Simulation summary

## LiBeSb (space group Cmc21), Hg substituting for Li, 1 in 8
r²SCAN+SOC results
substitution energy: 2.87 eV

## ZnLa2BaO5 (space group I4/mcm, No. 140), Cd atom occupying a Zn lattice site, on 1 of 4 sublattice sites
r2SCAN results
substitution energy: 1.61 eV